Calculated properties

| Formula | Symmetry | Functional | Incompressibility [GPa] |
|---|---|---|---|
| FeCo4PdPt5Cu | Pm | EAM (force field) | 219 |
| MnAg7AuCu2 | Cm | MACE-MPA-0 (machine-learned potential) | 93 |
| In4P3Sb | R3m | PET-OMat-S (machine-learned potential) | 50 |
| Sc2ZrPd3 | P4/mmm | PET-OMAD-S (machine-learned potential) | 118 |
| NaTlCl4 | I41/a | PBEsol | 18 |
| MgZn3Ge2O8 | R-3m | PBEsol | 183 |
| HfTiPd4Al2 | P-6m2 | PET-MAD-S 1.6 (machine-learned potential) | 154 |
| SiAsS | P-1 | MACE-MPA-0+D3(BJ) (machine-learned potential) | 19 |
| Sc4SnSbTe2 | P2/m | PET-OMAD-S (machine-learned potential) | 68 |
| HgZn2S3 | P3m1 | PBEsol | 70 |
| YPt2Pd3 | R-3m | PBEsol | 185 |
| Fe2Rh6B | Fm-3m | r2SCAN | 237 |
| WPt5 | Cmmm | PET-OMat-S (machine-learned potential) | 250 |
| Ru4Ni3 | C2/m | PET-OMat-S (machine-learned potential) | 247 |
| HfWO4 | Cmmm | PBEsol | 251 |
| Nb8Ir | I4/mmm | PBEsol | 206 |
| BaSrPt | F-43m | PBEsol | 32 |
| Li2ZnSiS2Te2 | C2 | r2SCAN | 40 |
| LaY5Bi6 | C2/m | PET-OMAD-S (machine-learned potential) | 53 |
| NaLi2Ba3SbBi2 | Amm2 | MACE-MPA-0 (machine-learned potential) | 23 |
| Ti3TaCo8 | P-4m2 | EAM (force field) | 169 |
| MgY2Zn4 | C2/m | PBEsol | 70 |
| LuNiIn2 | Cmcm | r2SCAN | 94 |
| Ru5Ni3 | P3m1 | PBEsol | 290 |
| Mg5Rh6Si | Cmmm | SevenNet-0 (machine-learned potential) | 158 |
| Y4MnRe5Ni2Si8 | I-42m | SevenNet-l3i5 (machine-learned potential) | 152 |
| ZrTi3V6Ir2 | R3m | r2SCAN | 195 |
| Hf2CSb | R-3m | PBEsol | 147 |
| Y3Ni2Zn | P4/mmm | PET-OMat-S (machine-learned potential) | 74 |
| LiAuHg4In2S8 | Pm | MACE-MPA-0 (machine-learned potential) | 30 |
| Sc5TiAs6 | C2/m | MACE-MPA-0 (machine-learned potential) | 86 |
| W2Ru4IrPt | Amm2 | r2SCAN | 342 |